crystal	space group	functional	result
monoclinic K2CdThTe2S2	P2/m	r²SCAN	mean nearest-neighbour (NN) distance of tellurium for a coordination number of 3 3.006 Å; mean nearest-neighbour (NN) distance of sulfur for a coordination number of 3 2.978 Å
monoclinic Ag2In2Zr2Te5Se	Pm	r²SCAN	mean nearest-neighbour (NN) distance of tellurium for a coordination number of 3 2.912 Å; mean nearest-neighbour (NN) distance of selenium for a coordination number of 3 2.681 Å
K2CdThTe3S	Pm	r²SCAN	mean nearest-neighbour (NN) distance of tellurium for a coordination number of 3 3.083 Å; mean nearest-neighbour (NN) distance of sulfur for a coordination number of 3 2.910 Å
Li2PbGeTe3Se	Cm	HSE06	mean nearest-neighbour (NN) distance of tellurium for a coordination number of 3 2.743 Å